DFT results

With mBEEF, we obtain for Fe4NbP4Zr3 (space group Pm, monoclinic) a V/N of 13.3 Å³/atom.
Calculations on a V_Nb^{0} center in CHf2N3Nb2 (space group P4/mmm, tetragonal) (32-atom cell, chemical potentials of the pure elements) with HSE06 hybrid DFT (remark: doubtful: it includes the strain energy of another functional's geometry) yield an E_f of 1.91 eV.
With HSE06 hybrid DFT, we obtain for P3V5 (space group P63/mcm, hexagonal) a density of states within about 0.4 eV of the Fermi energy of 0.571 states/eV per atom.
Calculations on SiS (space group C2/m) with r²SCAN+rVV10 yield a cell parameter a of 4.596 Å, a unit cell dimension b of 11.75 Å, a c lattice constant of 3.948 Å, a density ρ of 2.098 g cm⁻³, a ⟨dNN⟩ of 2.160 Å and an average distance d_avg from S to the 2 nearest atoms of 2.160 Å. Experimentally, SiS (phase not stated) has a density of 1.853 g/cm³ (288 K).
With GGA-PBEsol, we obtain for a (110) surface slab of AlMoRu2 (about 8 Å thick, with cobalt in place of the outermost ruthenium) a total magnetic moment per atom of 0.13 Bohr magnetons per atom.
Calculations on the (10-10) surface plane of Bi2SY3 (space group P-3m1, trigonal) (14.6 Å slab) with r2SCAN meta-GGA yield a calculated bandgap energy of 0.00 eV.
Calculations on a Rh_Ni center (next to 7 Al, 1 Cu and 6 Ni) in Al5CuNi6 (space group C2/m, monoclinic) (1 out of 12) with r²SCAN+rVV10 yield a density of states within about 0.4 eV of the Fermi energy of 0.506 states/eV per atom.
Calculations on AgCa2Cu2 (space group C2/c, monoclinic) with r²SCAN+D3(BJ) yield a calculated bandgap energy of 0.00 eV.